DFT results

La1 Lu3 O6 in Pmn2$_1$, orthorhombic, (100) plane strained biaxially by -1% / DFT (PBEsol) / elastic strain energy: 2.201 meV/atom / average in-plane stress (tensile positive): -2.789 GPa
Al4PAs2Sb in P-42m, on the lattice of Ga4PAs2Sb / HISS / calculated minimum direct band gap: 1.529 eV
As1 Bi1 La3 Sb1 in C2/c, monoclinic / HISS / electronic density of states near the Fermi level (within about 0.4 eV): 0.076 states/eV per atom / highest Gamma-point phonon wavenumber of the calculated cell: 154.7 cm-1
Ag3 F1 Se1 in R3, rhombohedral, constrained to the Ag$_3$SF lattice / HSE06 hybrid DFT / calculated minimum direct band gap: 1.775 eV